Computed values

Q: What does transition-state theory on optB88-vdW//r2SCAN+rVV10 give for the reaction O-H* + Hf(NMe2)4 → O-Hf(NMe2)3* + HNMe2 (Hf(NMe2)4 = tetrakis(dimethylamido)hafnium) at a full inhibitor layer of bis(dimethylamino)dimethylsilane (bound by SiMe2(NMe2)2 + H* → SiC4H12N* + C2H7N; 2.1 per nm²), less one molecule per cell, on amorphous SiO2 with 4.1 OH per nm² (1.45 nm² cell, gas at 10 Pa) (remark: not checked against measurements; one patch of a glass that a learned potential made; the reference layer relaxed to a lower form; the slab has a lower form; with estimated vibrations)?
A: The Arrhenius activation energy of desorption of the gaseous product (250 °C) is 0.56 eV and the log10 of the rate constant of desorption of the gaseous product in s⁻¹ (250 °C) is 11.4.

Task: estimate the transition-state theory on rev-vdW-DF2//r2SCAN+rVV10 result for the reaction O-H* + Ru(acac)2(CO)2 → O-Ru(acac)(CO)2* + Hacac (Ru(acac)2(CO)2 = bis(acetylacetonato)dicarbonylruthenium) on OH-terminated a-WO3 (4.1 OH/nm²) as a model for tungsten native oxide (A = 1.46 nm², P = 10 Pa) (remark: not checked against measurements; one patch of a glass that a learned potential made).
Answer: Arrhenius activation energy of desorption of the gaseous product (250 °C) 0.62 eV and log10 of the rate constant of desorption of the gaseous product in s⁻¹ (250 °C) 12.7

Q: What does transition-state theory on ωB97M-V//r2SCAN+rVV10 give for the reaction [C2H5O]* + HfI4 → I* + [C2H5O]HfI3 at a full inhibitor layer of ethanol (bound by EtOH + OH* → C2H5O* + H2O; 5.9 per nm²), less one molecule per cell, on amorphous HfO2 surface bearing 6.7 OH groups per nm² (A = 1.19 nm², P = 10 Pa) (remark: not checked against measurements; in the adsorbed product the ligand only bridges to the surface; one patch of a glass that a learned potential made; with estimated vibrations)?
A: The Arrhenius activation energy of desorption of the gaseous product (250 °C) is 1.08 eV and the log10 of the rate constant of desorption of the gaseous product in s⁻¹ (250 °C) is 9.7.

Q: What does transition-state theory on rev-vdW-DF2//r2SCAN+rVV10 give for the reaction F* + HfCl4 → Cl* + HfFCl3 on amorphous Al2O3 with 7.2 F per nm² (1.11 nm² cell, gas at 10 Pa) (remark: not checked against measurements; one patch of a glass that a learned potential made; other bonds change too; the slab has a lower form; with estimated vibrations)?
A: The Arrhenius activation energy of desorption of the gaseous product (250 °C) is 1.21 eV and the log10 of the rate constant of desorption of the gaseous product in s⁻¹ (250 °C) is 6.7.

Task: estimate the transition-state theory on HSE06-D3(BJ)//r2SCAN+rVV10 result for the reaction N-H* + SiH3Cl → N-SiH3* + HCl on amorphous Si3N4 with surface densities of 4.3 NH2 and 4.3 NH per nm² (A = 1.16 nm², P = 10 Pa) (remark: not checked against measurements; its edge-sharing tetrahedra may be unusually reactive; one patch of a glass that a learned potential made; the adsorbed by-product has given its proton to another atom; the slab has a lower form).
Answer: Arrhenius activation energy of desorption of the gaseous product (250 °C) 1.02 eV and log10 of the rate constant of desorption of the gaseous product in s⁻¹ (250 °C) 6.6

Q: What does transition-state theory on ωB97M-V//r2SCAN+rVV10 give for the reaction O-H* + HfCl4 → O-HfCl3* + HCl on amorphous InGaZnO4 surface bearing 6.9 OH groups per nm² (A = 1.16 nm², P = 10 Pa) (remark: not checked against measurements; one patch of a glass that a learned potential made; the slab has a lower form)?
A: The Arrhenius activation energy of desorption of the gaseous product (250 °C) is 0.35 eV and the log10 of the rate constant of desorption of the gaseous product in s⁻¹ (250 °C) is 11.9.

Task: estimate the transition-state theory on optB88-vdW//r2SCAN+rVV10 result for the reaction O-H* + TiCl4 → O-TiCl3* + HCl on amorphous TiO2 surface bearing 4.1 OH groups per nm² (A = 1.46 nm², P = 10 Pa) (remark: not checked against measurements; one patch of a glass that a learned potential made).
Answer: Arrhenius activation energy of desorption of the gaseous product (250 °C) 0.40 eV and log10 of the rate constant of desorption of the gaseous product in s⁻¹ (250 °C) 11.3

Task: estimate the transition-state theory on r2SCAN+rVV10 result for the reaction O-H* + MoO2(acac)2 → O-MoO2(acac)* + Hacac (MoO2(acac)2 = bis(acetylacetonato)dioxomolybdenum) on amorphous Ta2O5 surface bearing 4.7 OH groups per nm² (A = 1.27 nm², P = 10 Pa) (remark: not checked against measurements; one patch of a glass that a learned potential made; the slab has a lower form).
Answer: Arrhenius activation energy of desorption of the gaseous product (250 °C) 1.04 eV, log10 of the prefactor of desorption of the gaseous product in s⁻¹ (250 °C) 18.5 and log10 of the rate constant of desorption of the gaseous product in s⁻¹ (250 °C) 8.5

Q: What does transition-state theory on r2SCAN+rVV10 give for the reaction [C4H9S]* + MoCl5 → Cl* + [C4H9S]MoCl4 at a full inhibitor layer of butanethiol (bound by BuSH + OH* → C4H9S* + H2O; 3.0 per nm²) on hydroxylated m-ZrO2(-111) with 4.5 bridging OH/nm² (A = 1.33 nm², P = 10 Pa) (remark: not checked against measurements; in the adsorbed product the ligand only bridges to the surface; with estimated vibrations)?
A: The Arrhenius activation energy of desorption of the gaseous product (400 °C) is 1.63 eV, the log10 of the prefactor of desorption of the gaseous product in s⁻¹ (400 °C) is 19.6 and the log10 of the rate constant of desorption of the gaseous product in s⁻¹ (400 °C) is 7.4.

Q: What does transition-state theory on rev-vdW-DF2//r2SCAN+rVV10 give for the reaction C11H19O2* + H2O → Hthd + OH* at a full inhibitor layer of 2,2,6,6-tetramethyl-3,5-heptanedione (enol) (bound by Hthd → C11H19O2* + ½ H2; 1.3 per nm²) on Cu (111), bare (A = 1.48 nm², P = 10 Pa) (remark: r2SCAN+rVV10 missed its lab check on layers' densities and losses)?
A: The Arrhenius activation energy of desorption of the gaseous product (250 °C) is 0.70 eV, the log10 of the rate constant of desorption of the gaseous product in s⁻¹ (250 °C) is 11.3 and the log10 of the reaction probability per collision (250 °C) is -2.6.

Q: What does transition-state theory on HSE06-D3(BJ)//r2SCAN+rVV10 give for the reaction N-H* + HfCl4 → N-HfCl3* + HCl on AlN(0001) with 3/4 ML NH2 and 1/4 ML NH3 on the top-layer Al atoms (A = 1.00 nm², P = 10 Pa) (remark: not checked against measurements; the polar slab has an unscreened field)?
A: The Arrhenius activation energy of desorption of the gaseous product (250 °C) is 0.39 eV and the log10 of the rate constant of desorption of the gaseous product in s⁻¹ (250 °C) is 11.1.

Q: What does transition-state theory on rev-vdW-DF2//r2SCAN+rVV10 give for the reaction [C5H6O2]H* + Ta(NMe2)5 → [C5H6O2]Ta(NMe2)4* + HNMe2 (Ta(NMe2)5 = pentakis(dimethylamido)tantalum) at a full inhibitor layer of acetylacetone (enol) (bound by Hacac → C5H7O2* + ½ H2; 2.5 per nm²) on Ru (0001), bare (A = 1.57 nm², P = 10 Pa) (remark: not checked against measurements; with estimated vibrations)?
A: The Arrhenius activation energy of desorption of the gaseous product (250 °C) is 0.64 eV and the log10 of the rate constant of desorption of the gaseous product in s⁻¹ (250 °C) is 11.0.